Calculated properties

compound  symmetry  system  theory  remark  result
Pca2₁ ZrO2 with 12.5% Y on cation sites and 6.25% F on anion sites  -  stress-free, one quasi-random Zr28Y4O60F4 cell  LDA  not checked against measurements  bulk modulus (Voigt–Reuss–Hill average) 217 GPa; VRH shear modulus 101 GPa
dissociation of adsorbed CH3N(CH3)CH2CHN(CH3)CH3 into adsorbed CH3N(CH3)CHCHN(CH3)CH3 and H on Co(0001)  -  -  RPBE//rev-vdW-DF2  not checked against measurements  reaction energy E_rxn, non-interacting separate adsorbates -0.09 eV
low-density amorphous InGaZnO4 (4.75 g/cm³)  -  H atom (neighbours Ga at 1.61 Å (which has 3 O), In at 2.21 Å (5 O); nearest O at 2.68 and 2.79 Å) at interstitial H (charge -1; as H on metal; nearest metals Ga at 1.6 Å, In at 2.2 Å, Zn at 3.5 Å, Zn at 3.8 Å and In at 4.0 Å)  LAK on r2SCAN geometries  such values missed their lab check, which had only other elements; a learned potential made the glass; usually not the lowest form at this charge  C_Q(²H) 0.062 MHz; η_Q 0.36
gas-phase ion-pair formation e⁻ + HfF4(NMe3) → HfF3(NMe3)⁺ + F⁻ + e⁻  -  -  r2SCAN-D4//ωB97X-D3(BJ)  not checked against measurements  E_th (thermochemical, 0 K) 9.06 eV
Σ5 (210)[001] symmetric tilt grain boundary in bcc Mo  -  -  r²SCAN  -  closest Mo-Mo approach 2.51 Å
zincblende GaN with 16.7% B cation substitution  -  stress-free, one quasi-random Ga40B8N48 cell  PBEsol  not checked against measurements  unit-cell dimension a 4.349 Å
gas-phase ligand-exchange reaction HfCl4 + AlH(CH3)2 → HfHCl3 + Al(CH3)2Cl  -  -  PW6B95-D3(BJ)//ωB97X-D3(BJ)  not checked against measurements  Δ_rH(298 K) 27.3 kJ mol⁻¹
added copper atom in borosilicate glass with B:Si = 4:15  -  charge 0, mean over cells  DD-PBE0 on r2SCAN geometries  not checked against measurements; the glass is a bond-switching model  migration barrier over 10 Å from the lowest-energy site 0.43 eV
amorphous 1:3:2 indium-gallium-zinc oxide  -  O atom (bonded to 1 In, 2 Ga and 1 Zn; 3.54 Å from the defect) at interstitial H (charge -1; as a hydroxyl; nearest metals Ga at 2.4 Å, Ga at 2.4 Å, In at 2.6 Å, In at 2.6 Å and Ga at 3.0 Å)  LAK on r2SCAN geometries  such values missed their lab check; a learned potential made the glass; it may ionize in a larger cell; metals trap two of the electrons, and in HSE06 such forms are almost never as stable as charge +1; the sign means little, as η is near 1  electric quadrupole coupling constant C_Q of the O-17 nucleus 2.88 MHz
amorphous HfO2 layer between (001)-oriented TiN electrodes  -  Ti atom (bonded to 1 O at 2.05 Å and 5 N at 2.08 to 2.12 Å; bonded to the added O; 2.1 Å into the electrode from the electrode's outer plane) at O on N's site (in the electrode's outer plane) in a stack  PBEsol ΔSCF on r2SCAN geometries  atoms' shifts narrowly missed their lab check; one small model of the interface; the stack has a lower, rebuilt form  Ti 2p3/2 CEBE (zero at E_F, scale calibrated to one measured line) 455.64 eV; Ti 2p core-level shift relative to the mean binding energy inside the defect-free electrode 0.03 eV; initial-state contribution to the Ti 2p core-level shift relative to the mean line position inside the electrode without the defect 0.09 eV; core-hole relaxation part of the Ti 2p chemical shift with respect to the average line inside the electrode in the pristine structure -0.06 eV
reaction Rh(acac)(cod)* → Rh(CH3C(O)CHC(CH2)O)(cod)* + H* on Rh(111) precovered with 5.7 NH per nm²  -  1.57 nm² cell, acac: acetylacetonate, cod: 1,5-cyclooctadiene  rev-vdW-DF2  this method missed its lab check on clean surfaces' barriers; any barrier to entering the layer is left out  apparent activation barrier, referenced to the gas-phase reactant 0.02 eV
clean Si(100)-p(2×2) surface with asymmetric dimers  -  N atom (in C2H6N; bonded to 2 C, and to Si of the surface) of the adsorbed product of the step HfCp(NMe2)3 → Hf(C5H5)(NMe2)2* + NMe2*, coverage 0.85 per nm²  HSE06 ΔSCF on r2SCAN+rVV10 geometries  its lab check passed, but had no case like this; the product may have lower forms  N 1s core-electron binding energy (CEBE) from the adsorbate-free substrate's vacuum level on a scale anchored to one measured line 403.12 eV
YReB4  Pbam  r2SCAN structure, axes c < a < b  r2SCAN + SOC + Boltzmann transport with a constant mean free path  the same calculation in r2SCAN missed its lab check; the mean Hall coefficient's sign depends on the scattering that is assumed  apparent carrier concentration from the magnitude of the mean Hall coefficient at 295 K 6.13 ×10²² cm⁻³; 295 K Hall mobility per nm of MFP 0.326 cm2/V·s
Hf0.5Zr0.5O2 in the antipolar orthorhombic phase, space group Pbca (No. 61)  -  clamped to the polar phase's (001) plane at 0% biaxial strain, in its own lowest orientation, one quasi-random Hf16Zr16O64 cell  r2SCAN+rVV10  -  mean Bader charge on Hf atoms 2.73 e; mean Bader charge on Zr atoms 2.69 e; mean Bader charge on O atoms -1.36 e
GaLu6Ni2  Immm, no. 71  r2SCAN structure, axes a < b < c  LAK + Boltzmann transport with a constant mean free path  the same calculation in r2SCAN missed its lab check; a component's sign depends on the scattering that is assumed  ordinary Hall coefficient R_0 at 295 K in a weak field parallel to a (negative for electron-like carriers) -4.65 ×10⁻¹⁰ m³/C; ordinary Hall effect (OHE) coefficient in a weak b-axis magnetic field at 295 K (negative for electrons) 16.2 ×10⁻¹⁰ m³/C; ordinary Hall resistivity per unit field ρ_H/B at 295 K for weak B along c (negative for electron-like conduction) -0.553 ×10⁻¹⁰ m³/C; 295 K ordinary Hall coeff. (low field, avg. over directions, − for electrons, + for holes) 3.66 ×10⁻¹⁰ m³/C
amorphous Ta2O5 with 4.7 OH per nm²  -  H2O adsorbed on a full inhibitor layer of aniline (bound by aniline + OH* → C6H6N* + H2O; 3.9 per nm²), 1.27 nm² cell  transition-state theory on optB88-vdW//r2SCAN+rVV10  r2SCAN+rVV10 missed its lab check on layers' densities and losses; one patch of a glass that a learned potential made; the slab has a lower form  k_B T² d ln k_des/dT for molecular desorption at 250 °C 0.73 eV; common logarithm of k_des in s⁻¹ for the molecularly adsorbed species leaving intact at 150 °C 7.4; common logarithm of k_des in s⁻¹ for the molecularly adsorbed species leaving intact at 250 °C 9.1; common logarithm of k_des in s⁻¹ for the molecularly adsorbed species leaving intact at 350 °C 10.2; common logarithm of k_des in s⁻¹ for the molecularly adsorbed species leaving intact at 450 °C 11.0